Calculated properties

We ran r2SCAN+rVV10 on CdF<sub>4</sub> (No. 12) and found that its mean Bader charge (Cd) is 1.52 e and its mean Bader charge (F) is -0.38 e.

We ran r2SCAN+rVV10 on Sr<sub>2</sub>CaAl<sub>2</sub>As<sub>4</sub> (No. 12) and found that its mean Bader charge (Sr) is 1.44 e, its mean Bader charge (Ca) is 1.41 e, its mean Bader charge (Al) is 1.97 e and its mean Bader charge (As) is -2.06 e.

When TaPd<sub>6</sub>Cu (No. 123) is calculated with r²SCAN, the mean Bader charge (Ta) is 1.66 e, the mean Bader charge (Pd) is -0.32 e and the mean Bader charge (Cu) is 0.26 e.

We ran r2SCAN+rVV10 on SrGdAgTe<sub>3</sub> (No. 63) and found that its mean Bader charge (Ag) is -0.03 e, its mean Bader charge (Sr) is 1.51 e, its mean Bader charge (Gd) is 1.75 e and its mean Bader charge (Te) is -1.08 e.

When TlMnCl3 (Pnma) is calculated with r2SCAN+U, the mean Bader charge (Tl) is 0.79 e, the mean Bader charge (Mn) is 1.47 e and the mean Bader charge (Cl) is -0.75 e.

We ran r²SCAN on Sc<sub>2</sub>ZrAs<sub>3</sub> (No. 62) and found that its mean Bader charge (Sc) is 1.65 e, its mean Bader charge (Zr) is 1.75 e and its mean Bader charge (As) is -1.69 e.

We ran r²SCAN on KTlAs<sub>2</sub>O<sub>7</sub> (No. 1) and found that its mean Bader charge (K) is 0.90 e, its mean Bader charge (Tl) is 1.80 e, its mean Bader charge (As) is 2.80 e and its mean Bader charge (O) is -1.18 e.

When La<sub>5</sub>SnBi<sub>4</sub> (No. 87) is calculated with r2SCAN+rVV10, the mean Bader charge (La) is 1.52 e, the mean Bader charge (Sn) is -1.54 e and the mean Bader charge (Bi) is -1.51 e.

We ran r2SCAN+U on Sr2CoWO6 (P21/c) and found that its mean Bader charge (Sr) is 1.64 e, its mean Bader charge (Co) is 1.44 e, its mean Bader charge (W) is 3.16 e and its mean Bader charge (O) is -1.31 e.

When Ca2Ni4GeSi (P-3m1) is calculated with r²SCAN, the mean Bader charge (Ca) is 1.40 e, the mean Bader charge (Ni) is -0.56 e, the mean Bader charge (Ge) is -0.38 e and the mean Bader charge (Si) is -0.18 e.

When Ti5Co6In (Cmmm) is calculated with r²SCAN, the mean Bader charge (Ti) is 1.35 e, the mean Bader charge (Co) is -1.11 e and the mean Bader charge (In) is -0.04 e.

When W<sub>2</sub>MoTe<sub>4</sub>Se<sub>2</sub> (No. 156) is calculated with r2SCAN+rVV10, the mean Bader charge (W) is 0.96 e, the mean Bader charge (Mo) is 0.65 e, the mean Bader charge (Te) is -0.33 e and the mean Bader charge (Se) is -0.62 e.

When Co<sub>3</sub>O<sub>2</sub>F<sub>4</sub> (No. 12) is calculated with r2SCAN+U, the mean Bader charge (Co) is 1.71 e, the mean Bader charge (O) is -1.05 e and the mean Bader charge (F) is -0.76 e.

When FrEuSb (No. 129) is calculated with r2SCAN+rVV10, the mean Bader charge (Fr) is 0.66 e, the mean Bader charge (Eu) is 1.22 e and the mean Bader charge (Sb) is -1.89 e.

We ran r²SCAN on LaAgZn<sub>2</sub> (No. 216) and found that its mean Bader charge (La) is 1.34 e, its mean Bader charge (Ag) is -0.70 e and its mean Bader charge (Zn) is -0.32 e.

We ran r2SCAN+rVV10 on RbBS<sub>2</sub> (No. 167) and found that its mean Bader charge (Rb) is 0.83 e, its mean Bader charge (B) is 1.77 e and its mean Bader charge (S) is -1.30 e.